Calculated properties

[r2SCAN] gallium zinc oxide (amorphous, 1 Ga per 5 Zn), Zn atom (neighbours O at 1.80, 1.84 and 2.06 Å; nearest metal Ga at 2.75 Å; 2.06 Å from the defect) at an O vacancy (charge +2; the missing O was bonded to 1 Ga and 3 Zn; nearest metals Ga at 2.0 Å, Zn at 2.1 Å, Zn at 2.6 Å, Zn at 2.7 Å and Ga at 3.2 Å) (remark: such values missed their lab check; a learned potential made the glass; the sign means little, as η is near 1): ⁶⁷Zn quadrupole coupling C_Q (eQV_zz/h) = 51.4 MHz, asymmetry ηQ of the quadrupole coupling tensor = 0.94
[PBEsol] Mn substituting for Ru at the coincidence interface of RuAl(110) with Ta-terminated WC-type TaN(0001), one solute atom per 1.51 nm², matched at 6:10 surface cells, rotated by 24.7°, TaN strained by 1.6% and -0.5% (remark: the same calculation in r2SCAN missed its lab check; an idealized interface, with no sites tried inside the TaN; the conductor would break within itself first): Rice-Wang ΔW_sep per solute, solute retained on the cleaved RuAl surface (< 0 embrittling) = -0.44 eV
[RPBE] interstitial nitrogen (N) at the metastable coincident interface between Ta-terminated WC-type TaN(0001) and Al-terminated θ-CuAl2(001), one impurity atom per 1.08 nm², near-coincidence match of 3:15 surface cells, in-plane rotation 15°, misfit accommodated by straining TaN 0.1% and -3.7% (remark: not checked against measurements; an idealized interface, with no sites tried inside the TaN; the clean interface may be only metastable; it's nearly two separate defects in one place; may depend strongly on the coverage): E_seg at the most stable site, relative to a bulk CuAl2 interstitial site (negative = bound) = -0.62 eV
[r2SCAN] Cl at the (20-21)[1-210] symmetric tilt grain boundary of hcp Ru, solute swapped for a Ru atom 1.6 Å from the plane of the boundary, one per 0.72 nm² of boundary area (remark: this method missed its lab check): E_seg vs. substitutional solute in bulk Ru (E_seg < 0: segregation favored) = -0.53 eV
[r2SCAN+rVV10//rev-vdW-DF2] reaction Co(tmeda)Cl* + Al(CH3)3Cl* → Co(tmeda)(CH3)Cl* + Al(CH3)2Cl* on Co(0001), tmeda: tetramethylethylenediamine (remark: the same calculation in rev-vdW-DF2 missed its lab check; a pose with a barely broken bond is lower; a bond is so stretched that an adsorbate may be little more than its pieces; its magnetic state may differ from rev-vdW-DF2's; the barrier may be far too high, as the path may not begin at the reactant's lowest pose; the path's real top is probably higher; only an estimate, as no saddle converged; a reactant or product has no intact minimum): Ea relative to separately adsorbed reactants = 0.96 eV
[binary-encounter-Bethe (BEB) theory on G0W0 levels//ωB97X-D3(BJ)] gaseous C3H8, name: propane (remark: not checked against measurements): electron energy at the ionization cross section maximum = 73 eV
[r2SCAN with half a core hole] indium gallium oxide (amorphous, 1 In per 5 Ga), O atom (of a hydroxyl; neighbours Ga at 1.91 Å (which has 4 O), Ga at 1.97 Å (5 O); H at 0.999 Å; 1.0 Å from the defect) at interstitial H (charge +1; as a hydroxyl; nearest metals Ga at 2.3 Å, Ga at 2.4 Å, Ga at 2.5 Å, In at 3.1 Å and In at 3.2 Å), 1 eV broadening, energies calibrated against the measured ZnO peak (remark: such values missed their lab check; a learned potential made the glass): onset energy of the oxygen K-edge NEXAFS spectrum at the 0.25 Mb level = 534.32 eV, E_centroid (O K-edge XAS, 528–548 eV) = 540.35 eV, X-ray absorption peak energy Ep (O K edge, 1st of 2 peaks) = 536.3 eV, photon energy of O K-edge absorption peak 2 of 2 = 540.2 eV
[r2SCAN] ZnTe, H–H complex (H_{i}–H_{i}), charge 0, nearly D2d symmetry, local vibrational mode: the 4th highest of 4, a hindered rotation of H2, far from harmonic, degenerate, in a phonon gap: KE(H)/KE(mode) for one of the defect's two H atoms = 0.23, largest single-atom fractional contribution to the kinetic energy of the mode among 4 nearby zinc atoms = 0.12, normalized kinetic energy distribution (KED) weight of the Zn atom contributing 2nd most to the mode out of 4 nearby = 0.10, mode kinetic energy fraction on the second of the defect's two H atoms = 0.10, fraction of the mode's kinetic energy on a nearby Te atom = 0.10, fraction of the mode's kinetic energy on a nearby Zn atom (3rd largest contribution among 4 such atoms) = 0.08
[transition-state theory on rev-vdW-DF2//r2SCAN+rVV10] α-cristobalite SiO2(101) with 4.9 × 10¹⁴ NH2 cm⁻², etch step (*O)3Si(NH2) + H2O(g) → (*O)3Si(OH) + NH3(g) (H2O replacing NH2), cell area 1.63 nm² (remark: r2SCAN+rVV10 missed its lab check on barriers; the surface is metastable, as it has a lower form): log10 of the forward rate per vacant site (s⁻¹) from the gas at a reactant partial pressure of 1 Torr and 25 °C = -11.9, log10 of the forward rate per vacant site (s⁻¹) from the gas at a reactant partial pressure of 1 Torr and 250 °C = -6.1, log10 of the forward rate per vacant site (s⁻¹) from the gas at a reactant partial pressure of 1 Torr and 600 °C = -2.9, log₁₀[k(25 °C)/s⁻¹] for reaction from the adsorbed complex = -9.1, log₁₀[k(250 °C)/s⁻¹] for reaction from the adsorbed complex = -0.2, log₁₀[k(600 °C)/s⁻¹] for reaction from the adsorbed complex = 4.5
[optB86b-vdW on r2SCAN geometries] cubic PtAl2 (Fm-3m), Co dissolved, chemical potentials bounded by the elemental phases or spontaneous vacancy formation, competing compounds not considered (remark: the same calculation in r2SCAN missed its lab check): equilibrium activation energy Q for diffusion via Al vacancies in the Pt-rich limit, measured from its lowest-energy site = 2.01 eV, Q (V_Al mechanism, equilibrium, Al-rich, from the most stable site) = 5.98 eV
[HSE06] cubic diamond (C), Mg–O complex (MgC–OC), lowest-energy structure taken separately for each charge: (2-/1-) double acceptor level above the valence band = 3.96 eV, dε(-1/-2)/dP, referenced to the VBM = 1 meV/GPa, pressure dependence of the (-1/-2) level depth below EC, d(EC − ET)/dP = 4 meV/GPa
[RPBE//rev-vdW-DF2] the reaction BH2I* → BH2* + I* on Mo(111) (remark: not checked against measurements): ΔEr (each adsorbed species calculated separately) = -3.48 eV
[HSE06 on r2SCAN geometries] indium gallium oxide (amorphous, 1 In per 1 Ga), O atom (bonded to 2 In and 1 Ga; 3.00 Å from the defect) at interstitial H (charge +1; as a hydroxyl; nearest metals In at 2.4 Å, Ga at 2.4 Å, Ga at 2.5 Å, In at 2.6 Å and In at 3.8 Å) (remark: such values missed their lab check; a learned potential made the glass): ¹⁷O NMR quadrupolar coupling parameter C_Q = 4.95 MHz
[rev-vdW-DF2] TaF5* on Al-terminated Al3Ta(110) precovered by CH3* at 7.2 nm⁻², supercell area of 1.4 nm² (remark: an adsorbed state may be short-lived; the layer has a lower arrangement that the search missed): Bader charge on the adsorbate (net) = -1.60 e, work function shift upon adsorption = 0.10 eV, highest unscaled harmonic adsorbate frequency ω_max = 585 cm-1
[PBE0-D3(BJ)//ωB97X-D3(BJ)] the gas-phase dissociative ionization e⁻ + NbCl5(NCMe) → NbCl5 + MeCN⁺ + 2 e⁻, NCMe: acetonitrile (remark: not checked against measurements): reaction threshold energy from thermochemistry at 0 K = 12.53 eV
[r2SCAN+rVV10] (10-14) FeCl2 surface, reaction Fe* + 2 Cl* + 2 CH4(g) → Fe vacancy + Fe(CH3)2(g) + 2 HCl(g) at a top Fe atom (originally bonded to 5 Cl), 1.50 nm² supercell (remark: this method missed its lab check on which materials etch; includes a rearrangement of the surface; the vacancy's form may be peculiar to r2SCAN+rVV10): net reaction energy per atom removed = 6.68 eV
[PBEsol ΔSCF on r2SCAN+rVV10 geometries] clean, dimerized Si0.5Ge0.5(100) with p(2x2) dimer buckling, Si atom (bonded to 3 C and Cl) of intact adsorbed SiMe3Cl, adsorption density 0.82 nm⁻² (remark: not checked against measurements; one random arrangement of the alloy; at best metastable, as a reacted form is lower): Si 2p3/2 binding energy shift relative to Si bonded to 3 C and one Cl in gas-phase SiMe3Cl = -0.26 eV
[HSE06 on r2SCAN geometries] indium gallium oxide (amorphous, 1 In per 2 Ga), O atom (bonded to 2 In and 2 Ga; 3.08 Å from the defect) at interstitial H (charge +1; as a hydroxyl; nearest metals Ga at 2.4 Å, In at 2.6 Å, In at 2.7 Å, In at 2.9 Å and Ga at 3.1 Å) (remark: such values missed their lab check; a learned potential made the glass): ¹⁷O NMR quadrupolar coupling parameter C_Q = -3.48 MHz
[LDA on r2SCAN+rVV10 geometries] ferroelectric orthorhombic (Pca2_1) ZrO2 (001) film sandwiched between short-circuited VO2-terminated SrVO3(001) electrodes, cation-plane thickness 8, cubic SrVO3 perovskite electrodes strained to the film, idealized abrupt single-domain model, P measured from cubic fluorite (remark: not checked against measurements; the electrode is strained by up to 6.3%; an electrode reconstructed; sensitive to spin): normal component of the electric field within the film (negative if directed against the polarisation) = 7.8 MV/cm
[PBEsol ΔSCF on HSE06 geometries] a-ZrO2/a-Al2O3 stack, Al atom (bonded to 4 O at 1.74 to 1.83 Å; 2.9 Å from the defect's centre; 1.7 Å into the amorphous Al2O3 from the interface) at an O vacancy (charge +2; 0.9 Å into the amorphous Al2O3 from the interface) in a stack (remark: atoms' shifts narrowly missed their lab check; one small model of the interface; includes a wider rearrangement of the stack; atoms move off their sites; the frozen core made Al's shifts 12% off in test molecules): EB − ⟨EB⟩ for Al 2p (average taken inside the amorphous Al2O3 without the defect) = 0.52 eV, initial-state part of ΔEB(Al 2p) w.r.t. the mean EB of interior sites in amorphous Al2O3 with the defect absent = 0.68 eV, Al 2p final-state shift, referenced to the mean peak position in the interior of the pristine amorphous Al2O3 = -0.16 eV
[r2SCAN] tetragonal Pt2Si (I4/mmm), unsupported (101) film with a thickness of 1.32 nm, made, slab of 12 atomic layers cleaved to leave Pt 0.82 Å above the underlying Si plane on each face: density of states at the Fermi level = 0.337 states/(eV atom)
[HSE06 on r2SCAN geometries] amorphous In-Ga-Zn oxide (In:Ga:Zn = 1:3:6), In atom (bonded to 5 O and 1 H; to 5 O without the defect; 2.23 Å from the defect) at interstitial H (charge -1; as H on metal; nearest metals Zn at 1.6 Å, In at 2.2 Å, Zn at 2.6 Å, Ga at 2.7 Å and Ga at 3.1 Å) (remark: such values missed their lab check, which had only other elements; a learned potential made the glass; usually not the lowest form at this charge; includes a lasting rearrangement of the glass): nuclear quadrupole interaction constant C_Q(¹¹⁵In) = 183 MHz
[transition-state theory with Eckart tunneling on ωB97M-V//ωB97X-D3(BJ)] bimolecular gas-phase abstraction step CH3 + Si(CH3)4 → CH4 + Si(CH2)(CH3)3: log10 of the high-pressure-limit rate constant (cm³ molecule⁻¹ s⁻¹) at 100 °C = -18.2, log10 of the high-pressure-limit rate constant (cm³ molecule⁻¹ s⁻¹) at 200 °C = -17.1, log10 of the high-pressure-limit rate constant (cm³ molecule⁻¹ s⁻¹) at 300 °C = -16.2, log10 of the high-pressure-limit rate constant (cm³ molecule⁻¹ s⁻¹) at 400 °C = -15.6
[r2SCAN] W at the coincidence-lattice interface between Ir(111) and Si-terminated 3C-SiC(111), most favorable segregation site, 1 solute per 0.77 nm², supercell with 4:3 surface cells, rotation angle 30°, in-plane strains in SiC of 1.9% and 1.9% (remark: an idealized interface, with no sites tried inside the SiC): d_min(W-Ir) at the W solute = 2.64 angstrom, W solute charge from Bader analysis = 1.38 e, atomic magnetic moment of the W solute, Hirshfeld partitioning = 0.00 Bohr magnetons, Voronoi volume of the W solute = 14.0 Å3
[RPBE] a single Mn adatom on Ta(110), unreacted with the surface (remark: the same calculation in r2SCAN+rVV10 missed its lab check): −E_ads, relative to the free atom (positive for stable adsorption) = 3.01 eV
[RPBE//r2SCAN+rVV10] otherwise clean Ge(001)-2×1, reaction SiCl2* → SiCl* + Cl* (decomposition of an adsorbed fragment; the group's Cl moves to a surface Ge atom that is two bonds from its site) bridging the two atoms of one dimer (Ge and Ge), 2.56 nm² cell (remark: r2SCAN+rVV10 missed its lab check on barriers): activation barrier = 0.74 eV, Ea,rev = 0.44 eV
[r2SCAN] cubic WN (Pm-3m), S bound to the N vacancy, 4 W and 8 N around S, counting N vacancy formation relative to pure N, S supplied by H2S with loss of H2 (remark: not checked against measurements): solution energy E_sol excluding zero-point energy = 2.77 eV, ZPE-corrected solution energy = 2.71 eV
[HSE06 on r2SCAN geometries] indium zinc oxide (amorphous, 1 In per 2 Zn), O atom (bonded to 3 In and 1 Zn; 3.62 Å from the defect) at an O vacancy (charge +2; the missing O was bonded to 2 In and 2 Zn; nearest metals Zn at 1.9 Å, In at 1.9 Å, Zn at 2.0 Å, In at 2.5 Å and Zn at 3.0 Å) (remark: such values missed their lab check; a learned potential made the glass): ¹⁷O NMR quadrupolar coupling parameter C_Q = 2.89 MHz
[LDA on r2SCAN+rVV10 geometries] the 180° domain wall on (110) in polar orthorhombic (Pca21) HfO2, with the tetragonal pattern kept and the polar layers in register (remark: not checked against measurements): domain wall energy per unit area = 388.9 mJ/m², energy barrier for rigid translation of the entire wall by one step, O crossing the cation plane = 768.2 mJ/m²
[r2SCAN+rVV10 on rev-vdW-DF2 geometries] unpassivated (110) face of rutile-structured GeO2, ordered monolayer of the sulfonic acid C6H6O3S (R-SO3H → RSO3* + H*, R = phenyl, H* on a surface anion), packing density 3.74 molecules/nm², 2 per supercell (remark: this kind of calculation missed its lab check; sensitive to the slab's thickness; such changes were mostly too negative): work function shift relative to the uncoated surface, from the vacuum potential step in the absence of band bending = -2.49 eV
[r2SCAN] defect complex of C_O and H near the interface of amorphous HfO2 on amorphous InGaZnO4, in the amorphous InGaZnO4, 1.0 Å away from interface 2 (remark: one site in one model; one charge is only metastable; the glass itself may hold the carrier; the passivant doesn't stay bonded at the defect; includes a wider rearrangement of the stack; the same calculation in HSE06 missed its lab check): ε(+4/+3) − E_VBM, a-InGaZnO4 = 1.66 eV
[PW6B95-D3(BJ)//ωB97X-D3(BJ)] homogeneous gas-phase protolytic reaction between WH3Br2 and H2 producing WH4Br and HBr (remark: the same calculation in ωB97M-V missed its lab check on transition metals' reaction enthalpies; strong spin-orbit coupling is left out): ΔHr(T = 298 K) = 152.6 kJ mol⁻¹